{"compound": "antipolar orthorhombic (Pbca) HfO2 with La on 6.25% of the cation sites and compensating vacancies on 1.56% of the O sites", "system": "clamped to the polar phase's (111) plane at -1% biaxial strain, in its own lowest orientation, one quasi-random Hf30La2O63 cell", "method": "HSE06 on r2SCAN+rVV10 geometries", "remark": "not checked against measurements", "ΔE vs. polar Pca21 film [meV per formula unit]": -3.8}
{"compound": "Hf0.5Zr0.5O2:Lu (6.25 cat%) in the monoclinic P21/c phase with compensating V_O on 1.56% of sites", "system": "clamped to the polar phase's (001) plane at -2% biaxial strain, in its own lowest orientation, one quasi-random Hf15Zr15Lu2O63 cell", "method": "r2SCAN+rVV10", "remark": "not checked against measurements", "ΔE vs. polar Pca21 film [meV per formula unit]": -22.2}
{"compound": "Hf0.5Zr0.5O2:Ba (6.25 cat%) in the monoclinic P21/c phase with compensating V_O on 3.12% of sites", "system": "clamped to the polar phase's (001) plane at 0% biaxial strain, in its own lowest orientation, one quasi-random Hf15Zr15Ba2O62 cell", "method": "LDA", "remark": "not checked against measurements", "ΔE vs. polar Pca21 film [meV per formula unit]": -13.7}
{"compound": "t-phase Hf0.5Zr0.5O2 (P42/nmc) with 3.12% Ba (cation-site basis) and 1.56% compensating O vacancies (O-site basis)", "system": "clamped to the polar phase's (111) plane at +3% biaxial strain, in its own lowest orientation, one quasi-random Zr16Hf15BaO63 cell", "method": "r2SCAN+rVV10", "remark": "this method missed its lab check; the tetragonal cell is distorted, and is tetragonal only on average", "ΔE vs. polar Pca21 film [meV per formula unit]": 27.2}
{"compound": "HfO2, polar orthorhombic Pca21 structure, O sublattice 3.12% vacant with no charge compensation", "system": "clamped to the polar phase's (111) plane at 0% biaxial strain, in its own lowest orientation, Hf32O62 cell", "method": "r²SCAN", "remark": "not checked against measurements", "ΔE vs. polar Pca21 film [meV per formula unit]": 0.0}
{"compound": "HfO2:Er (6.25 cat%) in the monoclinic P21/c phase with compensating V_O on 1.56% of sites", "system": "clamped to the polar phase's (111) plane at -2% biaxial strain, in its own lowest orientation, one quasi-random Hf30Er2O63 cell", "method": "HSE06 on r2SCAN+rVV10 geometries", "remark": "not checked against measurements; the monoclinic phase is strongly distorted", "ΔE vs. polar Pca21 film [meV per formula unit]": -26.6}
{"compound": "monoclinic (P21/c) ZrO2 with Zn on 3.12% of the cation sites and compensating vacancies on 1.56% of the O sites", "system": "clamped to the polar phase's (001) plane at 0% biaxial strain, in its own lowest orientation, one quasi-random Zr31ZnO63 cell", "method": "HSE06 on r2SCAN+rVV10 geometries", "remark": "not checked against measurements", "ΔE vs. polar Pca21 film [meV per formula unit]": -52.7}
{"compound": "vacancy-compensated Lu-doped HfO2 in the antipolar Pbca structure, 6.25% Lu on cation sites, 1.56% V_O on O sites", "system": "clamped to the polar phase's (111) plane at -2% biaxial strain, in its own lowest orientation, one quasi-random Hf30Lu2O63 cell", "method": "PBEsol", "remark": "not checked against measurements", "ΔE vs. polar Pca21 film [meV per formula unit]": -14.2}
{"compound": "tetragonal (P42/nmc) ZrO2 with Ti on 12.5% of the cation sites", "system": "clamped to the polar phase's (111) plane at +2% biaxial strain, in its own lowest orientation, one quasi-random Zr28Ti4O64 cell", "method": "HSE06 on r2SCAN+rVV10 geometries", "remark": "the same calculation in r2SCAN+rVV10 missed its lab check; the polar phase is strongly distorted; the tetragonal cell is distorted, and is tetragonal only on average", "ΔE vs. polar Pca21 film [meV per formula unit]": 1.0}
{"compound": "t-phase Hf0.5Zr0.5O2 (P42/nmc) with 3.12% Zn (cation-site basis) and 1.56% compensating O vacancies (O-site basis)", "system": "clamped to the polar phase's (001) plane at -2% biaxial strain, in its own lowest orientation, one quasi-random Zr16Hf15ZnO63 cell", "method": "r²SCAN", "remark": "the same calculation in r2SCAN+rVV10 missed its lab check; the tetragonal cell has distorted in this method", "ΔE vs. polar Pca21 film [meV per formula unit]": 24.4}
{"compound": "tetragonal (P42/nmc) HfO2 with Gd on 6.25% of the cation sites and compensating vacancies on 1.56% of the O sites", "system": "clamped to the polar phase's (111) plane at -2% biaxial strain, in its own lowest orientation, one quasi-random Hf30Gd2O63 cell", "method": "r²SCAN", "remark": "the same calculation in r2SCAN+rVV10 missed its lab check; the tetragonal cell is distorted, and is tetragonal only on average", "ΔE vs. polar Pca21 film [meV per formula unit]": 0.3}
{"compound": "antipolar o-ZrO2 (Pbca)", "system": "clamped to the polar phase's (011) plane at -2% biaxial strain, in its own lowest orientation", "method": "r2SCAN+rVV10", "remark": "not checked against measurements", "ΔE vs. polar Pca21 film [meV per formula unit]": -18.2}